DFT results

AM05 run on PdRuAs (F-43m, cubic) finished: ΔEf = -0.2 eV per atom